Calculated properties

When MgIn2TiO6 (space group R3, no. 146) is calculated with r²SCAN, the volume per atom is 11 Å³/atom. We ran LDA+U on Cs3VO4 (space group I-42m, no. 121) and found that its volume per atom is 24 Å³/atom.